{"formula": "n-butane (C4H10)", "case": "at a pressure of 2 GPa", "xc": "rVV10", "V/N [Å³ per atom]": 6.6}
{"formula": "AuAl", "sg": "P2_1/m, #11", "xc": "HSE06", "V/N [Å³ per atom]": 17.1}
{"formula": "Cs2NaNbOF5", "sg": "I4mm, #107", "case": "uniaxial [110] strain of +1%", "xc": "r²SCAN", "V/N [Å³ per atom]": 17.5}
{"formula": "Ru2Al3", "sg": "I4/mmm", "case": "at 5 GPa", "xc": "BEEF-vdW", "V/N [Å³ per atom]": 13.5}
{"formula": "Al5InP2As4", "sg": "P3m1", "case": "-1% uniaxial strain along [1-100]", "xc": "GFN1-xTB (tight binding)", "V/N [Å³ per atom]": 22.1}
{"formula": "InGaAl10N10As2", "sg": "P1, #1", "case": "uniaxial [100] strain of +1%", "xc": "r²SCAN", "V/N [Å³ per atom]": 12.5}
{"formula": "CsAgF6", "sg": "R-3", "xc": "PBEsol", "V/N [Å³ per atom]": 17.7}
{"formula": "In4GaP4Sb", "sg": "R3m", "xc": "PET-MAD-S 1.6 (machine-learned potential)", "V/N [Å³ per atom]": 26.2}